According to DFT (LDA), c-BN has an energy difference ΔE with respect to the P63/mmc phase of -65.56 meV atom⁻¹. At the PET-OMAD-S (machine-learned potential) level, HfN (P6₃/mmc) (initially NiAs-type) shows an energy difference ΔE with respect to the P63/mmc phase of 322.7 meV atom⁻¹. According to r²SCAN+D3(BJ), InS (P6₃/mmc) (initially NiAs-type) (remark: doubtful: it includes the strain energy of another functional's geometry) has an energy difference ΔE with respect to the P63/mmc phase of 193.6 meV atom⁻¹. According to CHGNet 0.3.0 (machine-learned potential), diamond (C) (remark: doubtful: it includes the strain energy of another functional's geometry) has an energy difference ΔE with respect to the P63/mmc phase of 96.22 meV atom⁻¹. According to r²SCAN+D3(BJ), CuSe (Fm3̄m) (remark: doubtful) has an energy difference ΔE with respect to the P63/mmc phase of 33.55 meV atom⁻¹.